r2SCAN+rVV10 gives Mg-doped rutile TiO2 with 1 Mg replacing Ti and 1 O vacancy per 8 formula units (lowest arrangement found, (110) film clamped to the lattice of IrO2, space group Cm, the ideal rutile cell's axes a ≤ b) (remark: not checked against measurements; functionals disagree on whether it's polar; for one orientation of the dopants; the cell is polar, so this may be a frozen ferroelectric's response; undoped rutile TiO2 comes out much too soft; includes local shifts around the defects) a formal-charge ionic polarization of 30.8 μC cm⁻².